Si substituting for Al (site 2 of 2) in In2AlP3 (Pm) (1 in 4) was studied in r²SCAN+D3(BJ)-ATM, where its substitution energy equals 2.10 eV. C substituting for O (next to 2 Mg and 2 Ti) in karrooite (MgTi2O5) (Cmcm) (1 in 30) was studied in SevenNet-l3i5 (machine-learned potential), where its substitution energy equals 7.58 eV. The Si_{Bi} defect (site 2 of 2) in SrPdBi2O6 (R3) (substitution level 1/8) was studied in DSH, where its theoretical widest gap near the Fermi level equals 1.138 eV, its theoretical gap between filled and empty levels equals 0.565 eV, its net spin moment of the cell equals 1 μB and its largest spin moment on one atom equals 0.308 μB. The Ba_{Sr} defect (3-fold site) in Sr2Ag (C2/m) (substitution level 1/24) was studied in BEEF-vdW (remark: doubtful: it includes the strain energy of another functional's geometry), where its substitution energy equals 0.09 eV. A neutral O vacancy (1-fold site) in Cu2MoO5 (C2/m) (32-atom cell, from the pure elements) was studied in PBEsol, where its formation energy equals 3.29 eV. The V_{B} (q = 0) defect in Li2BF5 (I4_1/amd) (32-atom supercell, elemental reference states) was studied in r2SCAN (remark: doubtful: the cell, or its vacuum, may be too small for this result), where its formation energy equals 14.74 eV. ordered Sn0.5Ge0.5Te (Fdd2) was studied in HSE06, where its theoretical band gap equals 0.62 eV. The Re_{Ga} defect (site 2 of 2) in CaGa4O7 (C2/c) (substitution level 1/8) was studied in HSE06, where its lattice constant a equals 13.23 Å, its lattice constant b equals 9.007 Å, its lattice constant c equals 5.741 Å, its mean distance from the doped site to its 4 nearest neighbours equals 1.948 Å and its change in volume per atom equals 1.032 %. a TiVN(100) slab (P4/nmm) (4.5 Å thin film) was studied in PBEsol+DMFT, where its largest lasting moment of a d shell in the paramagnet equals 0.602 μB, its largest instantaneous moment of a d shell equals 2.064 μB and its mass enhancement of the quasiparticles equals 1.447. Within r2SCAN, the Ar_{i} (q = 0) defect in MoF5 (molybdenum pentafluoride) (C2/c) (calculated in a cell of 36 atoms) is found to have a net spin moment of the cell of 6 μB and a largest spin moment on one atom of 1.072 μB. The Pb_{Al} defect in Mo3Co3Al2 (R32) (substitution level 1/8) was studied in MACE-MPA-0 (machine-learned potential), where its substitution energy equals 2.08 eV. Within HSE06, BaBiAgSSe2 (Cmcm) is found to have a theoretical band gap of 1.93 eV. Within r²SCAN+rVV10, the Sb_{Te} defect (next to 3 In, 2 Pb and 1 Th) in ThIn2PbTe4 (P2/m) (substitution level 1/16) is found to have a theoretical widest gap near the Fermi level of 0.371 eV and a theoretical gap between filled and empty levels of 0.000 eV. HfZr3SiN2 (C2) was studied in PBEsol, where its volume equals 16.0 Å³ per atom. The V_{Mo} (q = 0) defect in Nb2MoN3 (P-6m2) (48-atom supercell, elemental reference states) was studied in r²SCAN+SOC, where its formation energy equals -0.88 eV. Within PBEsol, a Rb2AgNiF6(110) slab (Fm-3m) (8.9 Å thin film) is found to have a magnetic moment of 0.10 μB per atom. Within HSE06, Sn2Ge2SeTe3 (Cm) is found to have a theoretical band gap of 0.47 eV. NbV3O10 (P1) was studied in AM05 (remark: doubtful: it includes the strain energy of another functional's geometry), where its energy of mixing from Nb2O5 and V2O5 in the C2/c structure equals 4.501 meV/atom. ScRuAl5 (P4/mmm) was studied in LAK, where its density of states within about 0.4 eV of the Fermi level equals 0.348 states/eV per atom. Within SCAN+rVV10, the Cl_{O} defect (site 2 of 3) in BaNbP2O8 (C2/m) (substitution level 1/24) (remark: doubtful: it includes the strain energy of another functional's geometry) is found to have a substitution energy of 3.97 eV. The Sb_{In} (q = 0) defect (next to 1 As, 2 P and 1 Sb) in ordered InP0.75As0.125Sb0.125 (Amm2) (32-atom supercell, elemental reference states) was studied in HSE06 (remark: doubtful: it includes the strain energy of another functional's geometry), where its formation energy equals 2.31 eV. A sheet of ordered W0.6Mo0.4S1.2Se0.8 (Cm) (1-layer slab) was studied in rev-vdW-DF2, where its ionization energy equals 5.76 eV. Within LDA, the V_{K} (q = 0) defect (site 1 of 2) in K2SrThS4 (P2/m) (48-atom supercell, elemental reference states) (remark: doubtful: it includes the strain energy of another functional's geometry) is found to have a formation energy of 3.69 eV. The Ir_{Ni} defect (site 1 of 2) in La4Ni3O8 (La438) (Fmmm) (substitution level 1/6) was studied in r2SCAN (remark: doubtful: the cells may be in different spin or electronic states, so their differences needn't come from the stated change), where its substitution energy equals 0.56 eV. Within PET-OMat-S (machine-learned potential), a CoPt4Zn(110) slab (P4/mmm) (3.9 Å thin film) is found to have a surface energy of 1.87 J/m². Within HSE06, a MgCd2SSe2(100) slab (Immm) (7.8 Å thin film) is found to have a surface energy of 0.53 J/m². Within PBE0-1/3, Ga substituting for Co in NaH3Co2Mo2O10 (C2/m) (1 in 4) is found to have a net spin moment of the cell of 8 μB and a largest spin moment on one atom of 2.737 μB. A (110) film of Y2CuGa (thickness ≈ 7 Å, Au substituted for the outermost Ga) was studied in HSE06, where its work function equals 3.38 eV. Within SevenNet-0 (machine-learned potential), Ba2AuSb (P4/mmm) is found to have a bulk modulus of 27 GPa. Within r²SCAN+D3(BJ), a neutral In vacancy (site 4 of 6) in In6Ga2Te3Se5 (P3m1) (48-atom cell, from the pure elements) is found to have a formation energy of 2.04 eV. a Ta2MoMn(110) slab (P4/mmm) (11.0 Å thin film) was studied in LDA (VWN), where its density of states within about 0.2 eV of the Fermi level equals 0.922 states/eV per atom. Within r2SCAN, the Ca_{Ba} (q = 0) defect in Ba2CaFeO6 (Fm-3m) (calculated in a cell of 30 atoms) is found to have a mean outward shift of the defect site's first shell of neighbours of -0.034 Å and a largest shift of a host atom of 0.168 Å.